An O vacancy (VO) in α-quartz O2Si (charge -1, spin 1/2, about C1 symmetry, nucleus: O with 2 Si at 1.60 to 1.70 Å, 3.8 Å from the atom with the most spin) was studied in HSE06 hybrid DFT (remark: a lower, rearranged state exists), where its PAW-sphere p spin population of the atom equals 0.052 electrons.
The complex formed by interstitial H and interstitial N (H_i–N_i) in wurtzite AlN in P63mc (charge -2, atom: N with 1 N at 1.55 Å and 3 Al at 1.79 to 1.89 Å, part of the defect) was studied in HSE06 ΔSCF on r2SCAN geometries (remark: such values missed their lab check), where its binding-energy shift of the N 1s photoemission peak from its position in the defect-free material equals -1.48 eV.